DFT results

compound & case & method & remark & Maxwellian electron-impact ionization rate coefficient at T$_e$ = 2 eV [m³/s] & Maxwellian electron-impact ionization rate coefficient at T$_e$ = 3 eV [m³/s] & Maxwellian electron-impact ionization rate coefficient at T$_e$ = 5 eV [m³/s] & Maxwellian electron-impact ionization rate coefficient at T$_e$ = 10 eV [m³/s] \\
\hline
gaseous Y(EtCp)3 & name: tris(ethylcyclopentadienyl)yttrium & binary-encounter-Bethe (BEB) theory on Hartree-Fock orbitals with an ωB97M-V threshold & not checked against measurements; Hartree-Fock's electronic state may differ from DFT's & 2.6e-15 & 1.5e-14 & 8e-14 & 3.7e-13 \\